crystal	method	result
+1.5%-strained, O-bridged dimer structure H3CO–Si–O–Si–CH3	VASP (PBE, half hole)	oxygen 1s binding-energy shift ΔE_B 0.10 eV; ΔE_B(Si 2p) of the right atom 1.11 eV
surface of H3C–Si–CH2–Si(NH)–OH dimers subjected to a strain of −1%	Quantum ESPRESSO (PBE, equivalent core)	oxygen 1s binding-energy shift ΔE_B 0.46 eV; Si 2p XPS shift of the left-hand atom 0.70 eV
surface with F–Si(O)–O–Si–CH3 dimers at an applied strain of +1%	Quantum ESPRESSO (PBE, equivalent core)	oxygen 1s binding-energy shift ΔE_B -0.43 eV; Si 2p XPS shift of the left-hand atom 2.41 eV; ΔE_B(Si 2p) of the right atom 1.18 eV
H3CO–Si(O)(O)–Si–OH surface dimer under +2% strain	r2SCAN ΔSCF with a full core hole	oxygen 1s binding-energy shift ΔE_B 0.12 eV; Si 2p XPS shift of the left-hand atom 2.32 eV
H3CO–Si(O)(O)–Si–NH2 surface dimer under +0.5% strain	VASP (PBE, half hole)	oxygen 1s binding-energy shift ΔE_B 0.57 eV; Si 2p XPS shift of the left-hand atom 2.72 eV
F–Si–O–Si–H dimer structure	Quantum ESPRESSO (PBE, equivalent core)	oxygen 1s binding-energy shift ΔE_B -0.60 eV; Si 2p XPS shift of the left-hand atom 2.07 eV; ΔE_B(Si 2p) of the right atom 1.20 eV
H3CO-Si-Si(O)(O)-OCH3 dimer configuration at ε = −1%	Quantum ESPRESSO (PBE, equivalent core)	oxygen 1s binding-energy shift ΔE_B 0.04 eV; ΔE_B(Si 2p) of the right atom 3.02 eV
surface with Cl–Si(O)(O)–O–Si–NH2 dimers at an applied strain of +0.5%	r2SCAN ΔSCF with a full core hole	oxygen 1s binding-energy shift ΔE_B -0.32 eV; ΔE_B(Si 2p) of the right atom 1.39 eV